ωB97M-V/SMD//B3LYP-D4 run on fourth transition state in the aqueous cleavage of the Si-Ge bond of Si(OSiH3)3-GeH3 (a cluster model of SiGe under its native oxide) by F⁻, 3 further explicit waters, etchant at 1 mol/L, associative path; at this point: H transfer finished: net atomic charge of the silicon centre from intrinsic atomic orbitals = 1.89 e, net atomic charge of the leaving Ge from IAO population analysis = -0.16 e
ωB97M-V/SMD//B3LYP-D4 run on fourth transition state in the aqueous cleavage of the Si-Si bond of Si(OH)3-SiH3 (a cluster model of silicon) by HF2⁻ with NH4⁺, 3 further explicit waters, etchant at 1 mol/L, its parts already together, associative path; at this point: 2 H transfers finished: net atomic charge of the silicon centre from intrinsic atomic orbitals = 1.96 e, net atomic charge of the leaving Si from IAO population analysis = -0.21 e
ωB97M-V/SMD//B3LYP-D4 run on third TS of the aqueous Si(SiH3)2(OH)-GeH3 + HF reaction (Si-Ge bond-breaking pathway, cluster model of SiGe), 3 further explicit waters, etchant at 1 mol/L, associative path; at this point: 2 H transfers finished: net atomic charge of the silicon centre from intrinsic atomic orbitals = 1.11 e, net atomic charge of the leaving Ge from IAO population analysis = -0.13 e
ωB97M-V/SMD//B3LYP-D4 run on third transition state in the aqueous cleavage of the Si-Ge bond of Si(GeH3)(OH)2-GeH3 (a cluster model of SiGe) by F⁻ with NH4⁺, 3 further explicit waters, etchant at 1 mol/L, its parts already together, associative path; at this point: H transfer finished: net atomic charge of the silicon centre from intrinsic atomic orbitals = 1.60 e, net atomic charge of the leaving Ge from IAO population analysis = -0.14 e
ωB97M-V/SMD//B3LYP-D4 run on the third transition state in the aqueous cleavage of the Si-H bond of Si(SiH3)(PH2)(OH)-H (a cluster model of silicon with phosphorus) by F⁻, 3 further explicit waters, etchant at 1 mol/L, associative path; at this point: 2 H transfers finished: net atomic charge of the silicon centre from intrinsic atomic orbitals = 1.23 e, net atomic charge of the leaving H from IAO population analysis = -0.49 e
ωB97M-V/SMD//B3LYP-D4 run on third intermediate in the aqueous cleavage of the Si-Sn bond of SiH3-SnH3 (a cluster model of SiGeSn) by HF2⁻, 3 further explicit waters, etchant at 1 mol/L, associative path; at this point: with the bond broken and a new group on the center finished: net atomic charge of the silicon centre from intrinsic atomic orbitals = 1.10 e, net atomic charge of the leaving Sn from IAO population analysis = -0.19 e
ωB97M-V/SMD//B3LYP-D4 run on second transition state in the aqueous cleavage of the Si-Ge bond of Si(GeH3)(OH)2-GeH3 (a cluster model of SiGe) by acid hydrolysis with H3O⁺, 3 further explicit waters, etchant at 1 mol/L, direct path with no adduct; at this point: 2 H transfers finished: net atomic charge of the silicon centre from intrinsic atomic orbitals = 1.57 e, net atomic charge of the leaving Ge from IAO population analysis = -0.18 e
ωB97M-V/SMD//B3LYP-D4 run on third transition state in the aqueous cleavage of the Si-Si bond of SiH(OH)-Si on an edge of a ten-atom cage cut from silicon and capped with H, as on a (100) face (a cluster model of silicon) by HF2⁻, 3 further explicit waters, etchant at 1 mol/L, associative path; at this point: H transfer finished: net atomic charge of the silicon centre from intrinsic atomic orbitals = 1.29 e, net atomic charge of the leaving Si from IAO population analysis = -0.21 e